First-principles data

Task: estimate the PET-OMAD-S (machine-learned potential) result for the (11-20) surface of Rb2NaIrBr6 (space group P-3m1) (11.0 Å film).
Answer: γ_surf 0.13 J/m^2

Q: What does r2SCAN meta-GGA give for a (0001) slab of CaAu₃Zn₃ (film thickness ~10 Å, plane indexed on the ordered lattice, Ba replacing the outermost Ca atoms)?
A: The work function is 2.33 eV.

Q: What does HSE12 give for Hf substituting for Ti in TiTaWRu (space group P4mm) (1 in 8)?
A: The DOS within ~0.4 eV of EF is 0.409 states/eV per atom.

Task: estimate the r2SCAN meta-GGA result for Zr₄C₂TeSe (112̄0) (space group #187) (6.9 Å thick film).
Answer: γ_surf 1.83 J/m^2

Task: estimate the r2SCAN meta-GGA result for a neutral strontium vacancy (VSr) in Sr₂CaPt₄Ga₃ (space group #115) (30-atom host supercell).
Answer: DOS within ~0.4 eV of EF 0.439 states/eV per atom

Task: estimate the SOGGA11 result for Co₄Al₁₃ (space group #58) (remark: doubtful: it includes the strain energy of another functional's geometry).
Answer: E_form -0.40 eV per atom

Q: What does HSE06 hybrid DFT give for zinc replacing aluminum (ZnAl) (site 4 of 4) in WMoPtAl₉ (space group #149) (1/27 substitution) (remark: doubtful: it includes the strain energy of another functional's geometry)?
A: The ΔE_sub is 0.09 eV.

Q: What does HISS give for In4P2AsSb (space group P3m1)?
A: The calculated E_gap is 0.20 eV.